DFT results

## CuInPb2 in P4/nmm, No. 129
DFT-r2SCAN results
volume: 25 Å³ per atom

## Li6CdZn5V5SbO24 in P1, No. 1
DFT-PBEsol results
volume: 13 Å³ per atom

## inverse Heusler Co2NiGa
DFT-r2SCAN results
volume: 12 Å³ per atom

## Hf3InB5 in P-6m2, No. 187
DFT-PBEsol results
volume: 12 Å³ per atom